Simulation summary

- monoclinic ordered ZnSn₀.₇₅Si₀.₂₅P₂ (C2), +2.4% isotropic strain within the (001) plane: GGA-PBEsol hole mass (harmonic mean over directions) 0.163 m_e, energy relative to the unstrained cell 11.70 meV/atom, mean in-plane stress, positive in tension 3.638 GPa
- tetragonal RuCo₄Al₅ (P4/mmm): PET-OMat-S (machine-learned potential) formation energy -0.61 eV/atom
- LiSr2RuO6 (I4/m): SevenNet-0 (machine-learned potential) lowest optical phonon at the zone centre (negative if imaginary) 64.89 cm⁻¹
- monoclinic Sn₃Pb₃S₂Te₄ (Pm), uniaxial strain ∥ [100]: +1%: HSE calculated band gap 0.27 eV